Within DFT-HSE06, a defect pair of a Sc dopant on a Hf site and an Al dopant on a Hf site in monoclinic hafnium oxide (P21/c) is found to have a metastable E(-/2-) - E_VBM of 1.23 eV and a metastable E_CBM - E(-/2-) of 4.45 eV.